{"formula": "K2Cr2SnS6", "sg": "C2/m", "xc": "hybrid DFT (HSE06)", "computed bandgap energy [eV]": 2.61}
{"formula": "orthorhombic YPTe", "sg": "No. 62", "xc": "hybrid DFT (HSE06)", "computed bandgap energy [eV]": 0.16}